Simulation summary

Calculations on gaseous GeEt3 (name: triethylgermanium) with ωB97M-V without VV10//ωB97X-D3(BJ) (remark: not checked against measurements) yield an electronic contribution to the mean static polarizability of 16.7 Å³. Calculations on gaseous AlF3(py) (name: trifluoro(pyridine)aluminium) with ωB97M-V without VV10//ωB97X-D3(BJ) (remark: not checked against measurements) yield an electronic contribution to the mean static polarizability of 12.3 Å³. With ωB97M-V without VV10//ωB97X-D3(BJ), we obtain for gaseous TeEt2 (name: diethyltellurium) (remark: not checked against measurements) an electronic contribution to the mean static polarizability of 14.0 Å³. With ωB97M-V without VV10//ωB97X-D3(BJ), we obtain for gaseous Se(SiMe3) (name: (trimethylsilyl)selenium) (remark: not checked against measurements) an electronic contribution to the mean static polarizability of 13.9 Å³. Calculations on gaseous GaCl3(OH2) (name: aquatrichlorogallium) with ωB97M-V without VV10//ωB97X-D3(BJ) (remark: not checked against measurements) yield an electronic contribution to the mean static polarizability of 11.4 Å³. With ωB97M-V without VV10//ωB97X-D3(BJ), we obtain for gaseous S(OMe)2 (name: dimethoxosulfur) (remark: not checked against measurements) an electronic contribution to the mean static polarizability of 8.59 Å³. Calculations on gaseous AlH2(OiPr) (name: dihydrido(isopropoxo)aluminium) with ωB97M-V without VV10//ωB97X-D3(BJ) (remark: not checked against measurements) yield an electronic contribution to the mean static polarizability of 10.6 Å³. Calculations on gaseous MoH2F3 (name: trifluorodihydridomolybdenum) with ωB97M-V without VV10//ωB97X-D3(BJ) (remark: not checked against measurements) yield an electronic contribution to the mean static polarizability of 6.18 Å³. With ωB97M-V without VV10//ωB97X-D3(BJ), we obtain for gaseous RhCp(C4H6) (name: (butadiene)(cyclopentadienyl)rhodium) (remark: not checked against measurements) an electronic contribution to the mean static polarizability of 19.7 Å³. Calculations on gaseous SnCl3(NHtBu) (name: (tert-butylamido)trichlorotin) with ωB97M-V without VV10//ωB97X-D3(BJ) (remark: not checked against measurements) yield an electronic contribution to the mean static polarizability of 20.3 Å³. Calculations on gaseous BH2I (name: iodoborane) with ωB97M-V without VV10//ωB97X-D3(BJ) (remark: not checked against measurements) yield an electronic contribution to the mean static polarizability of 7.46 Å³. Calculations on gaseous CoOCl2 (name: dichlorooxocobalt) with ωB97M-V without VV10//ωB97X-D3(BJ) (remark: not checked against measurements) yield an electronic contribution to the mean static polarizability of 9.97 Å³. Calculations on gaseous RuCl2(OH) (name: dichloro(hydroxo)ruthenium) with ωB97M-V without VV10//ωB97X-D3(BJ) (remark: not checked against measurements; a ground state's spin is unsure) yield an electronic contribution to the mean static polarizability of 11.2 Å³. With ωB97M-V without VV10//ωB97X-D3(BJ), we obtain for gaseous ZrF2(NMe2)2 (name: bis(dimethylamido)difluorozirconium) (remark: not checked against measurements) an electronic contribution to the mean static polarizability of 16.3 Å³. With ωB97M-V without VV10//ωB97X-D3(BJ), we obtain for gaseous NiCl(NH2) (name: amidochloronickel) (remark: not checked against measurements) an electronic contribution to the mean static polarizability of 8.26 Å³. Calculations on gaseous InMe2(OSiMe3) (name: dimethyl(trimethylsiloxo)indium) with ωB97M-V without VV10//ωB97X-D3(BJ) (remark: not checked against measurements) yield an electronic contribution to the mean static polarizability of 18.9 Å³. With ωB97M-V without VV10//ωB97X-D3(BJ), we obtain for gaseous RuCpEt(CO)2 (name: dicarbonyl(cyclopentadienyl)(ethyl)ruthenium) (remark: not checked against measurements) an electronic contribution to the mean static polarizability of 20.8 Å³. Calculations on gaseous MoOF4 (name: tetrafluorooxomolybdenum) with ωB97M-V without VV10//ωB97X-D3(BJ) (remark: not checked against measurements) yield an electronic contribution to the mean static polarizability of 6.50 Å³. With ωB97M-V without VV10//ωB97X-D3(BJ), we obtain for gaseous AuMe(PF3) (name: methyl(trifluorophosphine)gold) (remark: not checked against measurements) an electronic contribution to the mean static polarizability of 10.6 Å³. Calculations on gaseous InH2(SMe) (name: dihydrido(methanethiolato)indium) with ωB97M-V without VV10//ωB97X-D3(BJ) (remark: not checked against measurements) yield an electronic contribution to the mean static polarizability of 11.2 Å³. Calculations on gaseous RuCpCl(CO) (name: carbonylchloro(cyclopentadienyl)ruthenium) with ωB97M-V without VV10//ωB97X-D3(BJ) (remark: not checked against measurements) yield an electronic contribution to the mean static polarizability of 17.2 Å³. With ωB97M-V without VV10//ωB97X-D3(BJ), we obtain for gaseous ZrCp2Cl (name: chlorobis(cyclopentadienyl)zirconium) (remark: not checked against measurements) an electronic contribution to the mean static polarizability of 22.9 Å³. With ωB97M-V without VV10//ωB97X-D3(BJ), we obtain for gaseous Rh(PF3)4 (name: tetrakis(trifluorophosphine)rhodium) (remark: not checked against measurements) an electronic contribution to the mean static polarizability of 19.9 Å³. Calculations on gaseous CuCl(PMe3) (name: chloro(trimethylphosphine)copper) with ωB97M-V without VV10//ωB97X-D3(BJ) (remark: not checked against measurements) yield an electronic contribution to the mean static polarizability of 15.3 Å³. With ωB97M-V without VV10//ωB97X-D3(BJ), we obtain for gaseous SeOF2 (name: difluorooxoselenium) (remark: not checked against measurements) an electronic contribution to the mean static polarizability of 4.71 Å³. With ωB97M-V without VV10//ωB97X-D3(BJ), we obtain for gaseous Si(SiMe3)F2 (name: difluoro(trimethylsilyl)silicon) (remark: not checked against measurements) an electronic contribution to the mean static polarizability of 14.4 Å³. Calculations on gaseous BHI2 (name: diiodoborane) with ωB97M-V without VV10//ωB97X-D3(BJ) (remark: not checked against measurements) yield an electronic contribution to the mean static polarizability of 12.6 Å³. Calculations on gaseous InBr (name: indium monobromide) with ωB97M-V without VV10//ωB97X-D3(BJ) (remark: not checked against measurements) yield an electronic contribution to the mean static polarizability of 10.0 Å³. Calculations on gaseous Ga(iPr)3 (name: triisopropylgallium) with ωB97M-V without VV10//ωB97X-D3(BJ) (remark: not checked against measurements) yield an electronic contribution to the mean static polarizability of 21.1 Å³. Calculations on gaseous Ru(C2Me2)(CO)4 (name: (2-butyne)tetracarbonylruthenium) with ωB97M-V without VV10//ωB97X-D3(BJ) (remark: not checked against measurements) yield an electronic contribution to the mean static polarizability of 21.6 Å³. Calculations on gaseous Ni(C2H4)(CO)3 (name: tricarbonyl(ethylene)nickel) with ωB97M-V without VV10//ωB97X-D3(BJ) (remark: not checked against measurements) yield an electronic contribution to the mean static polarizability of 14.5 Å³. Calculations on gaseous TeBr (name: tellurium monobromide) with ωB97M-V without VV10//ωB97X-D3(BJ) (remark: not checked against measurements) yield an electronic contribution to the mean static polarizability of 9.23 Å³.